Calculated properties

Q: What does DFT-PBEsol give for a substitutional bromine impurity at the selenium site in a sheet of S1 Se1 Sn1 Zn1 (x_Br = 25%) (remark: doubtful: the moment doesn't fit the electron count, so bands are partly filled on this k-mesh)?
A: The total spin moment ms of the cell is 0.875 μ_B and the maximum site-projected spin moment is 0.137 μ_B.

Q: What does DFT-PBEsol give for a neutral lanthanum vacancy (site 2 of 2) in trigonal Al2 Fe1 La3 O9 (P-3m1, #164) (45-atom host supercell) (remark: doubtful)?
A: The total spin moment ms of the cell is 6 μ_B and the maximum site-projected spin moment is 1.634 μ_B.